compound	space group	case	functional	result
IrPdCuGa	F-43m, cubic	iridium-193 Mössbauer spectra	r²SCAN	Ir isomer shift relative to Ir metal -1.19 mm/s; ΔE_Q(Ir) 0.00 mm/s
PrIr4B4	P42/n, tetragonal	iridium-193 Mössbauer spectra	r²SCAN	Ir isomer shift relative to Ir metal 0.07 mm/s
La3IrGa3Ge2	P-62m, hexagonal	iridium-193 Mössbauer spectra	r²SCAN	Ir isomer shift relative to Ir metal 0.40 mm/s
Ca2NiIrSb2	Ibam, orthorhombic	iridium-193 Mössbauer spectra	r²SCAN	Ir isomer shift relative to Ir metal -1.09 mm/s
La2Rh3Ir2B4	Fmmm, orthorhombic	iridium-193 Mössbauer spectra	r²SCAN	Ir isomer shift relative to Ir metal -0.04 mm/s
Y4Ir	I4/m	193Ir Mössbauer spectrum	r²SCAN	Ir isomer shift relative to Ir metal 2.13 mm/s
ScIr2Ga	Fm-3m, cubic	iridium-193 Mössbauer spectra	r²SCAN	Ir isomer shift relative to Ir metal -0.53 mm/s; ΔE_Q(Ir) 0.00 mm/s
SrAgIrF6	P-31c, trigonal	iridium-193 Mössbauer spectra	r²SCAN	Ir isomer shift relative to Ir metal -2.70 mm/s